the aqueous cleavage of the Si-Si bond of SiH2(SiH3)-SiH3 (a cluster model of silicon) by OH⁻, 2 further explicit waters, etchant at 1 mol/L, associative path by ωB97M-V/SMD//B3LYP-D4 (remark: this method missed its lab check) => electronic energy change from the isolated reactants to the product complex -121.3 kJ mol⁻¹
O–O-preserving pathway for Sn–N cleavage by H₂O₂(aq) in a SnF₃-NHSn(OH)₃ cluster representing the oxidized surface of tin nitride, pathway with the entering group first bound to the metal, at 1 M etchant with 3 more explicit waters by ωB97M-V/SMD//B3LYP-D4 (remark: this method missed its lab check; includes the metal's uptake of water; the metal may hold too few waters; forms with a further bridge, which can be much lower, were left out) => electronic energy change from the isolated reactants to the product complex -257.3 kJ mol⁻¹
Si-O bond breaking by the H₃PO₄/H₃O⁺ pair in the water-solvated Si(CH₃)(OH)₂-OSi(OH)₃ cluster model of a low-dielectric-constant organosilicate, with 3 extra water molecules treated explicitly, 1 mol L⁻¹ preassembled etchant, via an associative pathway by ωB97M-V/SMD//B3LYP-D4 (remark: this method missed its lab check) => electronic energy change from the isolated reactants to the product complex -55.9 kJ mol⁻¹
aqueous-phase reaction of H₂O₂ with the hafnium silicate model cluster Hf(OSiH₃)₂(OH)–OSiH₃ that breaks the Hf–O bond but preserves the O–O bond, pathway with the entering group first bound to the metal, at 1 M etchant with 3 more explicit waters by ωB97M-V/SMD//B3LYP-D4 (remark: this method missed its lab check; includes the metal's uptake of water; the metal may hold too few waters; forms with a further bridge, which can be much lower, were left out) => electronic energy change from the isolated reactants to the product complex -98.1 kJ mol⁻¹